Computed values

r2SCAN+rVV10 predicts that AgYBr4 (C2/m) has an electrons per atom (filled shells, Ag 4d) of 9.9, a band centre from the valence band top (filled shells, Ag 4d) of -2.27 eV, an electrons per atom (filled shells, Y 4d) of 1.7, an electrons per atom (filled shells, Br 4p) of 5.4 and a band centre from the valence band top (filled shells, Br 4p) of -2.79 eV.
r²SCAN gives SnAu4Sr (C2/m) an electrons per atom (filled shells, Au 5d) of 9.7, a band centre from the Fermi level (filled shells, Au 5d) of -4.59 eV, an electrons per atom (filled shells, Sn 5s) of 1.7, a band centre from the Fermi level (filled shells, Sn 5s) of -7.37 eV, an electrons per atom (filled shells, Sn 5p) of 3.0 and a band centre from the Fermi level (filled shells, Sn 5p) of -3.37 eV.
r2SCAN+rVV10 gives AuLa4SeS2 (P2/m) an electrons per atom (filled shells, Se 4p) of 4.4, a band centre from the Fermi level (filled shells, Se 4p) of -4.02 eV, an electrons per atom (filled shells, S 3p) of 4.5 and a band centre from the Fermi level (filled shells, S 3p) of -4.47 eV.
r²SCAN predicts that CuPdYSi2 (I-4m2) has an electrons per atom (filled shells, Y 4d) of 2.2, a band centre from the Fermi level (filled shells, Y 4d) of -2.71 eV, an electrons per atom (filled shells, Pd 4d) of 9.3, a band centre from the Fermi level (filled shells, Pd 4d) of -4.07 eV, an electrons per atom (filled shells, Cu 3d) of 9.7 and a band centre from the Fermi level (filled shells, Cu 3d) of -3.56 eV.
r2SCAN+rVV10 predicts that NbI5Br (Cm) has an electrons per atom (filled shells, Nb 4d) of 3.9, an electrons per atom (filled shells, I 5p) of 5.1, a band centre from the Fermi level (filled shells, I 5p) of -2.30 eV, an electrons per atom (filled shells, Br 4p) of 5.2 and a band centre from the Fermi level (filled shells, Br 4p) of -3.42 eV.
r²SCAN gives LaNi2Al (P63/mmc) an electrons per atom (filled shells, Al 3p) of 2.4 and a band centre from the Fermi level (filled shells, Al 3p) of -2.79 eV.
r²SCAN predicts that cubic WSnO4 has an electrons per atom (filled shells, O 2p) of 4.8 and a band centre from the valence band top (filled shells, O 2p) of -3.22 eV.
r²SCAN predicts that GaPt9Sc2 (P4/mmm) has an electrons per atom (filled shells, Ga 4p) of 2.1 and a band centre from the Fermi level (filled shells, Ga 4p) of -4.92 eV.